Calculated properties

Formula & Space group & experiment & Method & Remark & ΔH$_{f}$ [eV atom⁻¹] \\
\hline
Ga4Se3S & Cm & - & HSE06+D3(BJ) & - & -0.7 \\
NbTiGe & #139 & - & vdW-DF-cx & - & -0.6 \\
HfSn$_{3}$O$_{8}$ & #21 & - & r²SCAN & - & -2.3 \\
Cd$_{3}$Zn$_{2}$STe$_{4}$ & #44 & - & rMS-RPBEl & doubtful: it includes the strain energy of another functional's geometry & -0.4 \\
Sr$_{2}$SiGeN$_{4}$ & #82 & - & TM & - & -1.0 \\
Mn$_{3}$Pt & #99 & - & GGA-PBEsol & not the ground state & -0.1 \\
NaK$_{2}$P & #225 & - & r2SCAN+D3(BJ) & - & -0.3 \\
Ba$_{2}$ScO$_{4}$ & #139 & - & GGA-PBEsol & - & -2.8 \\
AuZn$_{2}$Ge & #194 & - & GGA-PBEsol & - & 0.1 \\
MgCd$_{3}$Se$_{2}$Te$_{2}$ & #38 & - & PET-MAD-S 1.6 (machine-learned potential) & - & -0.8 \\
magnesium metasilicate & #155 & MgSiO3 (I): formation enthalpy -1548.9 kJ/mol, or -3.2107 eV/atom (298.15 K, HF solution calorimetry) & r²SCAN & - & -2.9 \\
Ge7C & Pm & - & HSE06 & - & 0.3 \\
Cu$_{2}$GaAlTe$_{4}$ & #82 & - & LDA & - & -0.3 \\
TaMo2SiC4 & P3m1 & - & GGA-PBEsol & - & 0.2 \\
Rb2SnZn2Te4 & C2/m & - & HSE06 & - & -0.7 \\
Cs$_{2}$Na$_{2}$ZrS$_{3}$Se & #1 & - & r²SCAN & - & -1.6 \\
TiRuGe & #194 & - & r²SCAN & - & -0.6 \\
Ca2Zn2AsS2Cl & Imm2 & - & r²SCAN & - & -1.3 \\
LaSrPdAg & Amm2 & - & SevenNet-l3i5 (machine-learned potential) & - & -0.5 \\
BaAgCu & #187 & - & LDA & - & -0.1 \\
W3Zn2CdMg6 & Fmmm & - & GGA-PBEsol & - & 0.6 \\
ScHfB$_{4}$ & #71 & - & LDA & doubtful: it includes the strain energy of another functional's geometry & -1.0 \\
PdCuGa$_{2}$ & #123 & - & RPA@r2SCAN & - & -0.3 \\
ZrInGa2 & I-4m2 & - & SCAN & - & -0.5 \\